Computed values

Compound & Case & Method & Remark & Quadrupole coupling C_Q of ¹⁷O [MHz] & Field-gradient asymmetry η \\
\hline
amorphous InGaZnO4 & O atom (of a hydroxyl; neighbours Ga at 1.86 Å (which has 5 O), In at 2.14 Å (5 O); H at 0.982 Å; 0.98 Å from the defect) at interstitial H (charge -1; as a hydroxyl; nearest metals Ga at 2.3 Å, In at 2.8 Å, In at 2.9 Å, In at 3.2 Å and In at 3.3 Å) & LAK on r2SCAN geometries & such values missed their lab check; a learned potential made the glass; it may ionize in a larger cell; metals trap two of the electrons, and in HSE06 such forms are almost never as stable as charge +1 & 6.33 & 0.84 \\